Simulation summary

We ran DFT (r2SCAN) on trigonal ordered In0.5Sc0.5N (space group No. 156) and found that its effective mass of electrons is 0.17 m0. When rhombohedral Na4CdAs2 (space group No. 166) (under biaxial strain of -1.2% in the (0001) plane) is calculated with DFT (PBEsol), the effective mass of electrons is 0.14 m0. When cubic ScAuLiAl (space group No. 216) is calculated with BEEF-vdW (remark: doubtful: the gap is so narrow that the bands may be inverted), the effective mass of electrons is 0.72 m0. We ran rVV10 on orthorhombic C2H6Cl5SeTa (space group No. 36) (strained +1.12% in shear between [001] and [100]) (remark: doubtful: the cell may not be fully relaxed) and found that its effective mass of electrons is 4.34 m0.